Computed values

Compound, Case, Theory, Remark, Nuclear quadrupole coupling constant C_Q of ⁶⁷Zn [MHz], EFG asymmetry parameter η
"a-InGaZnO4 (low density, 5.24 g/cc)", "Zn atom (bonded to 3 O; to 4 O without the defect; 2.39 Å from the defect) at an O vacancy holding one H (charge -1; as H on metal; the missing O was bonded to 2 Ga and 1 Zn; nearest metals Ga at 1.8 Å, Ga at 1.9 Å, Zn at 2.4 Å, Zn at 3.1 Å and Zn at 3.3 Å)", DFT-r2SCAN, "such values missed their lab check; a learned potential made the glass; metals trap two of the electrons, and in HSE06 such forms are almost never as stable as charge +1", 54.7, 0.04